BaCo2Si2 in I4/mmm / r²SCAN / minimum Grüneisen parameter of zone-center modes above 50 cm⁻¹ 0.54 / −∂ln ω/∂ln V of the highest-frequency phonon at Γ 0.92 / dω/dP of the highest-frequency Γ-point mode 5.01 cm⁻¹ per GPa / highest zone-centre vibrational wavenumber excluding the longitudinal-optical (LO) shift 401 cm-1 / Raman pressure coefficient ∂ω/∂p (highest-frequency Raman line) 5.01 cm⁻¹ per GPa / hydrostatic bulk modulus 74 GPa
AgMg2InSe4 in Cm / r2SCAN+rVV10 / minimum Grüneisen parameter of zone-center modes above 50 cm⁻¹ -1.74 / −∂ln ω/∂ln V of the highest-frequency phonon at Γ 1.35 / Raman pressure coefficient ∂ω/∂p (highest-frequency Raman line) 9.01 cm⁻¹ per GPa / dω/dP of the highest-frequency Γ-point mode 9.01 cm⁻¹ per GPa / highest zone-centre vibrational wavenumber excluding the longitudinal-optical (LO) shift 313 cm-1 / hydrostatic bulk modulus 47 GPa
TmCoGe in Pnma / r²SCAN / minimum Grüneisen parameter of zone-center modes above 50 cm⁻¹ 0.61 / −∂ln ω/∂ln V of the highest-frequency phonon at Γ 1.53 / dω/dP of the highest-frequency Γ-point mode 3.60 cm⁻¹ per GPa / highest zone-centre vibrational wavenumber excluding the longitudinal-optical (LO) shift 242 cm-1 / Raman pressure coefficient ∂ω/∂p (highest-frequency Raman line) 3.60 cm⁻¹ per GPa / hydrostatic bulk modulus 103 GPa
beta-SrSi₂ in I4₁/amd, No. 141 / r²SCAN / minimum Grüneisen parameter of zone-center modes above 50 cm⁻¹ 0.94 / −∂ln ω/∂ln V of the highest-frequency phonon at Γ 1.62 / dω/dP of the highest-frequency Γ-point mode 12.56 cm⁻¹ per GPa / highest zone-centre vibrational wavenumber excluding the longitudinal-optical (LO) shift 426 cm-1 / Raman pressure coefficient ∂ω/∂p (highest-frequency Raman line) 12.56 cm⁻¹ per GPa / hydrostatic bulk modulus 55 GPa
CuYBaTe₃ in Cmcm, No. 63 / r²SCAN / minimum Grüneisen parameter of zone-center modes above 50 cm⁻¹ 0.51 / −∂ln ω/∂ln V of the highest-frequency phonon at Γ 1.07 / dω/dP of the highest-frequency Γ-point mode 4.79 cm⁻¹ per GPa / highest zone-centre vibrational wavenumber excluding the longitudinal-optical (LO) shift 172 cm-1 / ∂ω/∂P (highest-energy Raman-active phonon) 4.03 cm⁻¹ per GPa / hydrostatic bulk modulus 39 GPa
V₆Si₅ in Ibam, No. 72 / r²SCAN / minimum Grüneisen parameter of zone-center modes above 50 cm⁻¹ -0.12 / −∂ln ω/∂ln V of the highest-frequency phonon at Γ 1.41 / dω/dP of the highest-frequency Γ-point mode 4.05 cm⁻¹ per GPa / highest zone-centre vibrational wavenumber excluding the longitudinal-optical (LO) shift 515 cm-1 / Raman pressure coefficient ∂ω/∂p (highest-frequency Raman line) 4.05 cm⁻¹ per GPa / hydrostatic bulk modulus 179 GPa
tetragonal Pt₂Si / r²SCAN / minimum Grüneisen parameter of zone-center modes above 50 cm⁻¹ 1.95 / −∂ln ω/∂ln V of the highest-frequency phonon at Γ 2.46 / dω/dP of the highest-frequency Γ-point mode 3.63 cm⁻¹ per GPa / highest zone-centre vibrational wavenumber excluding the longitudinal-optical (LO) shift 333 cm-1 / Raman pressure coefficient ∂ω/∂p (highest-frequency Raman line) 1.56 cm⁻¹ per GPa / hydrostatic bulk modulus 225 GPa